First-principles data

Calculations on cubic MgAl₂O₄(111) with a hexagonal WSe₂(0001) overlayer with r²SCAN+rVV10 yield an ideal work of separation (W_sep) of 0.74 J m⁻², a shortest nearest-neighbour distance across the interface of 2.43 Å and an interfacial dipole of 0.32 eV. Calculations on orthorhombic Ag₅SbS₄(010) with a cubic K₂O(111) overlayer with r²SCAN+rVV10 yield an ideal work of separation (W_sep) of 0.36 J m⁻², a shortest nearest-neighbour distance across the interface of 3.11 Å and an interfacial dipole of -2.84 eV. With r²SCAN with HSE06 band edges, we obtain for the ScSi–Si(100) interface, with Sb segregated at the interface (remark: this method failed its lab check) a Schottky barrier to the conduction band of 0.23 eV and a Schottky barrier to the valence band of 0.89 eV. With r²SCAN with HSE06 band edges, we obtain for the YRh–β-Ga₂O₃(001) interface (remark: this method failed its lab check) a Schottky barrier to the conduction band of -0.08 eV and a Schottky barrier to the valence band of 4.27 eV. With r²SCAN+rVV10 with HSE06 band edges, we obtain for P6/mmm VB2(10-11) on P-3m1 SrMg2N2(0001) (remark: this method failed a lab check: a barrier's change between two metals on one substrate) a Schottky barrier to the conduction band of 2.25 eV and a Schottky barrier to the valence band of 0.70 eV. Calculations on Al₃Sc(111) deposited on LiF(110) with r²SCAN+rVV10 (remark: this method failed a lab check: a work of adhesion's change between two substrates) yield a separation work of 0.58 J m⁻², a work of adhesion (lesser of the work of separation and twice the metal surface energy) of 0.58 J m⁻² and a wetting angle θ of 128 deg. With r²SCAN+rVV10 with HSE06 band edges, we obtain for a monoclinic Co₂Al₉(001)/tetragonal InGaAs₂(100) [zincblende (110)] Schottky contact (remark: this method failed a lab check: a barrier's change between two metals on one substrate) a Schottky barrier to the conduction band of 0.15 eV and a Schottky barrier to the valence band of 0.41 eV. Calculations on cubic AlP(110) with a rhombohedral MnTiO₃(011̄2) overlayer with r²SCAN+rVV10 yield an ideal work of separation (W_sep) of 1.21 J m⁻², a shortest nearest-neighbour distance across the interface of 1.75 Å and an interfacial dipole of -1.37 eV. Calculations on an orthorhombic Cs₂P₃(111)/paraelectric BaAl₂O₄(0001) heterostructure with r²SCAN+rVV10 with HSE06 band edges yield an Ev(Cs₂P₃) - Ev(BaAl₂O₄) of 3.38 eV and an Ec(Cs₂P₃) - Ec(BaAl₂O₄) of -0.87 eV. With r²SCAN+rVV10, we obtain for tetragonal InGaAs₂(100) [zincblende (110)] with an orthorhombic Ag₃Sn(100) overlayer a shortest nearest-neighbour distance across the interface of 2.63 Å and an interfacial dipole of 0.03 eV. Calculations on a cubic LaS(100)/cubic Mg₂Sn(111) Schottky contact with r²SCAN+rVV10 with HSE06 band edges (remark: this method failed a lab check: a barrier's change between two metals on one substrate) yield a Schottky barrier to the conduction band of -0.09 eV and a Schottky barrier to the valence band of 0.13 eV. With r²SCAN with HSE06 band edges, we obtain for the Sn–β-Ga₂O₃(100) interface (remark: this method failed its lab check) a Schottky barrier to the conduction band of 0.72 eV and a Schottky barrier to the valence band of 3.47 eV.